{"formula": "Sc4AsO4", "sg": "#87", "xc": "MACE-MPA-0 (machine-learned potential)", "shear modulus (VRH average) [GPa]": 70.11, "modulus of elasticity (Hill average) [GPa]": 178.5, "elastic stiffness c11 [GPa]": 231.1, "elastic stiffness c12 [GPa]": 54.43, "elastic stiffness c13 [GPa]": 84.72, "elastic stiffness c33 [GPa]": 281.2}
{"formula": "Ni5Sn", "sg": "#155", "case": "spins ferromagnetic", "xc": "TM", "magnetic moment [Bohr magnetons per atom]": 0.12}
{"formula": "Ta4RuCo7", "sg": "#10", "case": "+1.2% biaxial strain in the (001) plane", "xc": "GGA-PBEsol", "V/N [Å³/atom]": 12.7}
{"formula": "Hf6AlGa", "sg": "#187", "xc": "SevenNet-0 (machine-learned potential)", "shear modulus (VRH average) [GPa]": 11.06, "modulus of elasticity (Hill average) [GPa]": 32.15, "Hill-averaged Poisson ratio": 0.453, "polycrystalline longitudinal sound velocity [km s⁻¹]": 3.293, "transverse wave speed cT in a polycrystalline solid [km s⁻¹]": 0.963, "θD from elastic constants [K]": 119.8}
{"formula": "CeRu2As2", "sg": "I4/mmm", "xc": "HSE", "theoretical bandgap [eV]": 0.00}
{"formula": "alpha-As2Te3", "sg": "#12", "case": "+3% shear strain between [001] and [010]", "xc": "rev-vdW-DF2", "remark": "doubtful: the gap is so narrow that the bands may be inverted", "electron band mass [m_0]": 0.17, "lab value": "unstrained As2Te3 (C2/m): electron mass = 0.36 m_e (300 K)"}
{"formula": "Cu3PO4", "sg": "#215", "xc": "LAK", "D(E) averaged from about 0.2 eV below to about 0.2 eV above EF [states/eV per atom]": 0.191}
{"formula": "Pb4Cd2TeSSe4", "sg": "#5", "case": "+0.8% biaxial strain in the (100) plane", "xc": "PET-OMAD-S (machine-learned potential)", "V/N [Å³/atom]": 26.9}